According to PBEsol, the (0001) facet of Fe-Co-Ga compound Fe4CoGa2 in R-3m, #166 (17.4 Å thick film) has a near-Fermi-level density of states (DOS, window half-width ≈ 0.2 eV) of 0.862 states/eV per atom, a near-EF spin polarization of -24.16 % and a largest local magnetic moment (spin contribution) of 2.661 Bohr magnetons.

At the HISS level, the (101) facet of Sc-Ru-In compound Sc5Ru4In in P4/mmm, #123 (9.4 Å thick film) (remark: doubtful) shows a near-Fermi-level density of states (DOS, window half-width ≈ 0.2 eV) of 0.516 states/eV per atom.

According to HSE06, the (100) facet of RuWO5 (ruthenium tungsten oxide) in Pmma, #51 (7.7 Å thick film) has a near-Fermi-level density of states (DOS, window half-width ≈ 0.2 eV) of 0.270 states/eV per atom.

At the PBEsol level, the (010) facet of VO2 (vanadium dioxide) in P-1, #2 (10.0 Å thick film) shows a near-Fermi-level density of states (DOS, window half-width ≈ 0.2 eV) of 0.403 states/eV per atom, a near-EF spin polarization of 92.01 % and a largest local magnetic moment (spin contribution) of 1.292 Bohr magnetons.